With r2SCAN+rVV10, we obtain for Ga$_{2}$CrSe$_{4}$ (P-3m1, No. 164) (lattice parameters set to CrGa$_{2}$S$_{4}$ values) (remark: without LO-TO splitting) a highest Γ-point phonon frequency of 314 cm⁻¹.